{"compound": "tetragonal V2CoGa", "space_group": "P4/mmm, tetragonal", "system": "neutral missing Ga atom (Va(Ga)), calculated in a cell of 32 atoms", "method": "r2SCAN", "average outward relaxation of the first-neighbor shell around the defect [Å]": -0.067, "max. displacement of host atoms [Å]": 0.125}
{"compound": "BaAu2InBi", "space_group": "I-4m2", "system": "(100) surface, 4.7 Å film", "method": "HISS+SOC", "theoretical energy band gap [eV]": 0.00}
{"compound": "φ-AgIn2", "space_group": "I4/mcm", "system": "Li substituting for In, 1 in 16", "method": "HSE06", "ΔE_sub [eV]": -0.37}
{"compound": "Ca3ScAu4", "space_group": "P4/mmm", "system": "Ag substituting for Au (14-fold site), 1 in 16", "method": "r2SCAN", "remark": "doubtful: the k-mesh, or the interpolation on it, may be too coarse", "unit cell dimension a [Å]": 3.537, "unit-cell edge length c [Å]": 14.32}